Calculated properties

compound & system & theory & remark & result \\
\hline
MoF5/SiH4/H2 thermal ALD of Mo5Si3 (dosed in that order) on Si-terminated Mo5Si3(110) & doses: 10 Pa for 2 s then 100 Pa for 10 s then 100 Pa for 10 s, with 5 s purges & a mean-field microkinetic model on rev-vdW-DF2 (worse than guessing on published processes) & this model missed its lab check; growth from the precursor alone may be false; some by-products' volatility is assumed; saturation is unsure, as dense layers rebuild the surface; self-limited growth, off the film's composition & net Mo GPC at 200 °C 0.39 atoms/nm²; net Si GPC at 200 °C 0.77 atoms/nm² \\
thermal ALD of MoSi2 on Mo/Si-terminated tetragonal MoSi2(110) from MoOCl4, then SiH3Cl & doses: 10 Pa for 2 s then 100 Pa for 10 s, with 5 s purges & a mean-field microkinetic model on rev-vdW-DF2 (worse than guessing on published processes) & this model missed its lab check; some by-products' volatility is assumed; no growth of MoSi2, with solid SiO2 favoured; that may be false, as this functional puts deposition too far uphill & net Mo GPC at 100 °C 0.00 atoms/nm²; net Si GPC at 100 °C 0.00 atoms/nm²; net Mo GPC at 200 °C 0.00 atoms/nm²; net Si GPC at 200 °C 0.00 atoms/nm²; net Mo GPC at 300 °C 0.00 atoms/nm²; net Si GPC at 300 °C 0.00 atoms/nm² \\
thermal ALD of Mo2N on Mo/N-terminated β-Mo2N(001) from Mo((CH3)3CN)2(N(CH3)2)2, then NH3, then H2 & doses: 10 Pa for 2 s then 100 Pa for 10 s then 100 Pa for 10 s, with 5 s purges & a mean-field microkinetic model on rev-vdW-DF2 (worse than guessing on published processes) & this model missed its lab check; the model lacks some of a nitride's states, so a lack of growth may be false; the model has no sink for the precursor's carbon, so any that stays limits growth; saturation is unsure, as dense layers rebuild the surface; no growth of Mo2N, with solid C favoured; that may be false, as this functional puts deposition too far uphill & net Mo GPC at 100 °C 0.00 atoms/nm²; net N GPC at 100 °C 0.00 atoms/nm²; net Mo GPC at 200 °C 0.00 atoms/nm²; net N GPC at 200 °C 0.00 atoms/nm²; net Mo GPC at 300 °C 0.0099 atoms/nm²; net N GPC at 300 °C 0.0099 atoms/nm² \\
thermal ALD of Mo on Mo(110) from MoH2(EtCp)2, then H2O & doses: 10 Pa for 2 s then 100 Pa for 10 s, with 5 s purges & a mean-field microkinetic model on r²SCAN+rVV10//rev-vdW-DF2 (worse than guessing on published processes) & this model missed its lab check; the precursor already loosens a ligand as it lands; the model has no sink for the precursor's carbon, so any that stays limits growth; saturation is unsure, as dense layers rebuild the surface; self-limited growth, with solid MoC favoured & net Mo GPC at 400 °C 0.22 atoms/nm² \\
MoO2Br2/SiCl4/H2 thermal ALD of Mo3Si (dosed in that order) on Si-terminated Mo3Si(110) & doses: 10 Pa for 2 s then 100 Pa for 10 s then 100 Pa for 10 s, with 5 s purges & a mean-field microkinetic model on r²SCAN+rVV10//rev-vdW-DF2 (worse than guessing on published processes) & this model missed its lab check; saturation is unsure, as dense layers rebuild the surface; no growth of Mo3Si, with solid SiO2 favoured; that may be false, as this functional puts deposition too far uphill & net Mo GPC at 200 °C 0.0086 atoms/nm²; net Si GPC at 200 °C 0.0075 atoms/nm² \\